Simulation summary

Calculations on orthorhombic RuAsP (Pmn2₁, #31) with r2SCAN shifted to the HSE06 gap yield a refractive index at 589 nm for light polarized along a of 4.53, a nb(589 nm) of 5.35 and a n (E ∥ c, λ = 589 nm) of 5.02.
With r2SCAN+rVV10, we obtain for tetragonal CaAuBi₂ (P4/nmm, #129) an average net Bader charge per Ca atom of 1.38 e, an average net Bader charge per Au atom of -0.76 e and an average net Bader charge per Bi atom of -0.31 e.